First-principles data

formula & symmetry & system & functional & half the trace of the surface stress tensor (tensile positive) [N/m] \\
\hline
orthorhombic GaCoPr & Pnma & (100) face, outermost layer Pr, subsurface Co & r²SCAN & 1.4 \\
tetragonal Pd₅CrAs & P4/mmm & (101) face, outermost layer a half layer of Pd, subsurface Pd and Pd & r²SCAN & 1.1 \\
triclinic ScNH₃Br₃ & P-1 & (010) face, outermost layer Br, subsurface Br & r2SCAN+rVV10 & 0.2 \\
orthorhombic IrLa₃O₇ & Cmcm & (101) face, outermost layer a half layer of O, subsurface O and O & r²SCAN & 0.8 \\
monoclinic Gd₃CI₃ & P2₁/m & (001) face, outermost layer 2 I, subsurface Gd & r2SCAN+rVV10 & 0.1 \\
tetragonal Co₂HoGe₂ & I4/mmm & (001) face, outermost layer a half layer of Ho, subsurface Ge & r²SCAN & 0.4 \\
hexagonal molybdenum dinitride & P6₃/mmc & (10-12) face, outermost layer MoN₂, subsurface MoN₂ & r²SCAN & 3.3 \\
trigonal V₆C₂N & P-31m & (10-11) face, outermost layer V, subsurface V and C & r²SCAN & 0.9 \\
tetragonal Ni₂LaSi₂ & I4/mmm & (001) face, outermost layer a half layer of La, subsurface Si & r²SCAN & 1.5 \\
Heusler FeCo₂Ge & - & (111) face, outermost layer a half layer of Ge, subsurface Co & r²SCAN & 2.6 \\
MgCdZn2Te4 & I-42m & (102) surface, ending in MgCdZn2Te4 over MgCdZn2Te4 & r2SCAN+rVV10 & 0.2 \\
hexagonal Zr₄SiC₃ & P6₃/mmc & (10-10) face, outermost layer Si (out of Zr₂SiC₂), subsurface 2 Zr (out of Zr₄C₂), 2 C (out of Zr₂SiC₂), Zr₂Si (out of Zr₂SiC₂), Zr₂C₂ (out of Zr₄C₂), Zr₂C₂ (out of Zr₂SiC₂) and Zr₂SiC₂ & r²SCAN & 1.5 \\